Compound, Symmetry, Case, Functional, Result
monoclinic Tb3Be2Ge4(001), "C2/m, #12", sites: 2, the study of adsorption in the RPA (on RPBE's orbitals and structures), "E_top − E_other for CO (RPA, most favorable other site) -0.10 eV"
half-Heusler LiGaSn(100), "F-43m, #216", -, r2SCAN+rVV10, surface energy γ 0.96 J/m2
monoclinic La4Al2O9, "P21/c, #14", -, r2SCAN+rVV10, E_f -3.66 eV/atom
cubic Nb3V(110), "Fm-3m, #225", -, DFT-r2SCAN, work function Φ 4.51 eV
trigonal NaCu3Sb2, "P-3m1, #164", -, DFT-r2SCAN, E_f -0.14 eV/atom
trigonal BaMgO2(10-12), "P3121, #152", -, DFT-r2SCAN, surface energy γ 1.10 J/m2
rhombohedral Ba3La4O9, "R3, #146", -, DFT-r2SCAN, E_f -3.31 eV/atom
triclinic Y24Al7RhO48(11-1), "P1, #1", -, DFT-r2SCAN, surface energy γ 1.13 J/m2
sulvanite Cu3VS4, -, elements: metals, DFT-r2SCAN, minimum anti-site pair energy 2.85 eV
monoclinic Pd6CdZn3, "P21/m, #11", -, DFT-r2SCAN, magnetic moment per atom 0.00 μ_B/atom
cubic Gd3AlN(111), "Pm-3m, #221", -, DFT-r2SCAN, work function Φ 3.82 eV
Rh6ZnIn5, Cmmm, -, DFT-r2SCAN, magnetic moment per atom 0.00 μ_B/atom
AgBi2, P31m, -, r2SCAN+D4, E_f 0.16 eV/atom
triclinic Ba4Ge2Te5Se3, "P1, #1", -, r2SCAN+rVV10, crystallographic density Dx 5.35 g cm⁻³; E_hull (compound itself excluded from the hull) 14 meV atom⁻¹; cohesive energy of the solid 4.08 eV/atom
monoclinic Hf16Ta8C23F, "Cm, #8", NSP calculation, DFT-r2SCAN, V/N 12.0 Å^3/atom
yavapaiite-type BaMo(PO4)2, -, -, DFT-HSE06, theoretical band gap Eg 2.04 eV